## gaseous PH(SiH3)⁺, singlet, rearranged, cation of: hydrido(silyl)phosphorus
ωB97X-D3(BJ) results
shortest P–H interatomic distance: 1.412 Å
R_P–Si: 2.150 Å

## gaseous PH2(NHtBu)
PBE0-D3(BJ) results
shortest P-H distance, centre to ligand: 1.420 Å
maximum P-H distance between the central atom and its ligands: 1.431 Å
r(P-N) between the central atom and the ligand: 1.692 Å
partial charge on the central P from IAO population analysis: 0.36 e
net atomic charge of the central phosphorus atom by Bader partitioning: 1.76 e

## gaseous PH2(NEtMe)
PBE0-D3(BJ) results
shortest P-H distance, centre to ligand: 1.421 Å
maximum P-H distance between the central atom and its ligands: 1.437 Å
r(P-N) between the central atom and the ligand: 1.697 Å
partial charge on the central P from IAO population analysis: 0.34 e
net atomic charge of the central phosphorus atom by Bader partitioning: 1.74 e